Calculated properties

| crystal | space group | functional | energy of formation [eV/atom] |
|---|---|---|---|
| InGa2Ge | R-3m | HSE | 0.18 |
| Sc4Bi2AsTe | Cmmm | r2SCAN+SOC | -1.15 |